Calculated properties

Task: estimate the r²SCAN result for Heᵢ in Al₁₄AuPt₃Ti₂ (space group No. 99).
Answer: change in total cell magnetisation on addition of one helium atom 0.00 μ_B

Q: What does r²SCAN give for Heᵢ in Al₂Bi₂KRu₆Ti₆ (space group No. 38)?
A: The change in total cell magnetisation on addition of one helium atom is 0.00 μ_B.

Q: What does r²SCAN give for interstitial He in LuNb4O8 (space group P-6m2)?
A: The change in total cell magnetisation on addition of one helium atom is 0.00 μ_B.

Q: What does LAK give for Heᵢ in KN₂Nb (space group No. 92)?
A: The change in total cell magnetisation on addition of one helium atom is 0.00 μ_B.

Q: What does r²SCAN give for interstitial He in Hf2(CN2)N2 (space group Immm)?
A: The change in total cell magnetisation on addition of one helium atom is 0.00 μ_B.

Task: estimate the r²SCAN result for Heᵢ in Hf₂Rh₇Sb₇Ta₄ (space group No. 1).
Answer: change in total cell magnetisation on addition of one helium atom 0.00 μ_B

Q: What does r²SCAN give for Heᵢ in C₂Hf₈N₈Sr (space group No. 10)?
A: The change in total cell magnetisation on addition of one helium atom is 0.00 μ_B.

Task: estimate the r²SCAN result for Heᵢ in GeHf₃ (space group No. 82).
Answer: change in total cell magnetisation on addition of one helium atom 0.00 μ_B

Task: estimate the r²SCAN result for Heᵢ in CuGe₂Zr (space group No. 129).
Answer: change in total cell magnetisation on addition of one helium atom 0.00 μ_B

Task: estimate the r²SCAN result for interstitial He in ScCu4P2 (space group P42/mnm).
Answer: change in total cell magnetisation on addition of one helium atom 0.00 μ_B

Q: What does r²SCAN give for Heᵢ in FeIrP₆ (space group No. 12)?
A: The change in total cell magnetisation on addition of one helium atom is 0.02 μ_B.

Q: What does r²SCAN give for Heᵢ in Ca₂O₁₂Zr₅ (space group No. 2)?
A: The change in total cell magnetisation on addition of one helium atom is 0.00 μ_B.